{"compound": "Mo3Rh intermetallic", "space_group": "Immm", "method": "hybrid DFT (HSE06)", "formation energy [eV atom⁻¹]": 0.11}
{"compound": "Ti3RuZn4 intermetallic", "space_group": "P4/mmm", "method": "AM05", "remark": "doubtful: it includes the strain energy of another functional's geometry", "formation energy [eV atom⁻¹]": -0.25}
{"compound": "platinum vanadium silicide (PtV2Si2)", "space_group": "P4/mbm", "method": "WC", "remark": "doubtful: it includes the strain energy of another functional's geometry", "formation energy [eV atom⁻¹]": -0.57}
{"compound": "TaAg2Ga3 intermetallic", "space_group": "P4mm", "method": "SCAN", "remark": "doubtful: it includes the strain energy of another functional's geometry", "formation energy [eV atom⁻¹]": 0.08}
{"compound": "ZnSiPSb", "space_group": "Cc", "method": "DFT-PBEsol", "formation energy [eV atom⁻¹]": -0.10}
{"compound": "IrGaAl2 intermetallic", "space_group": "Cmcm", "method": "BEEF-vdW", "formation energy [eV atom⁻¹]": -0.51}
{"compound": "magnesium calcium oxide (MgCaO2)", "space_group": "Pmmn", "method": "DFT (LDA)", "formation energy [eV atom⁻¹]": -3.13}
{"compound": "indium gallium phosphide (InGaP2)", "space_group": "R-3m", "method": "r2SCAN+D3(BJ)-ATM", "formation energy [eV atom⁻¹]": -0.26}
{"compound": "HfPtNiAl", "space_group": "F-43m", "method": "DFT-PBEsol", "formation energy [eV atom⁻¹]": -0.83}
{"compound": "RhNiCu", "space_group": "P4mm", "method": "hybrid DFT (HSE06)", "remark": "doubtful", "formation energy [eV atom⁻¹]": 0.01}
{"compound": "half-Heusler TaRuSb", "method": "r2SCAN+rVV10", "formation energy [eV atom⁻¹]": -0.45}
{"compound": "cubic Laves phase TiCo2", "method": "MS1", "formation energy [eV atom⁻¹]": -0.27}
{"compound": "calcium rhodium arsenide (Ca2Rh3As)", "space_group": "R-3m", "method": "mBEEF", "formation energy [eV atom⁻¹]": -0.72}
{"compound": "sodium aluminum bismuth oxide (NaAl2BiO6)", "space_group": "R3", "method": "DFT-PBEsol", "formation energy [eV atom⁻¹]": -2.05}
{"compound": "Sc4P3N", "space_group": "Pm-3m", "method": "PET-OMat-S (machine-learned potential)", "formation energy [eV atom⁻¹]": -1.36}
{"compound": "Hf3ZrCN3", "space_group": "Pmmm", "method": "hybrid DFT (HSE06)", "formation energy [eV atom⁻¹]": -1.66}
{"compound": "calcium scandium oxide (Ca2Sc2O5)", "space_group": "P4/mmm", "method": "MACE-MPA-0+D3(BJ) (machine-learned potential)", "formation energy [eV atom⁻¹]": -3.32}
{"compound": "Nb3Si5As", "space_group": "C2", "method": "PET-OMat-S (machine-learned potential)", "formation energy [eV atom⁻¹]": -0.48}
{"compound": "SrMg2SbBi", "space_group": "P3m1", "method": "DFT-PBEsol", "formation energy [eV atom⁻¹]": -0.68}
{"compound": "La4Ni2Zn2BC", "space_group": "I4/mmm", "method": "AM05", "formation energy [eV atom⁻¹]": -0.17}
{"compound": "Tl3GaO4Cl4", "space_group": "Fmm2", "method": "SCAN+rVV10", "formation energy [eV atom⁻¹]": -1.04}
{"compound": "IrCuAl2", "space_group": "P4/mmm", "method": "DFT-PBEsol", "formation energy [eV atom⁻¹]": -0.58}
{"compound": "Te2As2S", "space_group": "R-3m", "method": "rev-vdW-DF2", "formation energy [eV atom⁻¹]": -0.10}
{"compound": "Ta2Ru intermetallic", "space_group": "I4/mcm", "method": "DFT (LDA)", "formation energy [eV atom⁻¹]": -0.07}